Calculated properties

Formula & Case & Theory & Remark & Segregation energy relative to the same defect in bulk RuAl (negative = favourable) [eV] \\
\hline
diffusion of the interstitial O along the coincidence interface of RuAl(110) with O-terminated α-quartz SiO2(0001) & 10:6 lattice match, 0° rotation, strains of 1.1% and -1% in SiO2 & r²SCAN & this method missed its lab check; an idealized interface; the host has moments that may be an artifact; not relaxed in its magnetic state; the interface was relaxed in a higher electronic state & -3.16 \\